Computed values

DFT (PBE) run on orthorhombic Na₄AgCl₅ (Immm, No. 71), under uniaxial strain of -1.5% in the [010] direction, other dimensions fixed finished: average electron effective mass = 0.45 m_0
PBE+D3(BJ) run on rhombohedral In₂PI (R3m, No. 160) (remark: doubtful) finished: average electron effective mass = 0.42 m_0
DFT (r2SCAN) run on GeO2 (C2221) finished: average electron effective mass = 0.47 m_0
DFT (r2SCAN) run on zinc-blende indium(III) phosphide finished: average electron effective mass = 0.08 m_0 [expt.: electron mass = 0.077 m_e (conductivity)]
DFT (LDA) run on Y2GaInN4 (I-4m2) finished: average electron effective mass = 0.21 m_0
DFT (PBE) run on CaCdAsI (Pmm2), on the lattice of CaMgAsI finished: average electron effective mass = 0.21 m_0
DFT (PBE) run on rhombohedral ScZnInO₄ (R3m, No. 160) finished: average electron effective mass = 0.31 m_0
DFT (r2SCAN) run on tetragonal ordered Cd₀.₅Zn₀.₅Te (P4̄m2, No. 115) finished: average electron effective mass = 0.10 m_0
DFT (LDA) run on monoclinic ordered Ge₁.₅Si₁.₅N₄ (Cc, No. 9), biaxial ε∥ = +2.4%, (001) plane finished: average electron effective mass = 0.39 m_0
mBJ run on monoclinic Ge₆SSe₃Te₂ (Pm, No. 6) (remark: doubtful) finished: average electron effective mass = 0.26 m_0
PBE+D3(BJ) run on orthorhombic tin(IV) selenide (SnSe₂) (Ibam, No. 72) finished: average electron effective mass = 0.46 m_0 [expt.: SnSe2 (P-3m1): electron mass = 0.4 m_e (single crystal, effective mass, n-type, uncertainty 0.2)]
TASK run on Ga3AlO6 (Cm), -1.5% biaxial strain in the (010) plane finished: average electron effective mass = 0.34 m_0